Within r2SCAN+rVV10, AlCl3 adsorbed on a full inhibitor layer of butanethiol (bound by BuSH → C4H9* + S* + ½ H2; 2.7 per nm²) on bare tungsten(110) (supercell area of 1.48 nm²) (remark: the inhibitors move aside, over an unknown barrier) is found to have a d(Cl_ads–W_surf), shortest of 2.60 angstrom, a d(Al_ads–W_surf), shortest of 2.68 angstrom, a z(Al, precursor) − z(top heavy atom, undisturbed layer) of -2.2 angstrom and a Bader charge of the adsorbate of -0.32 e.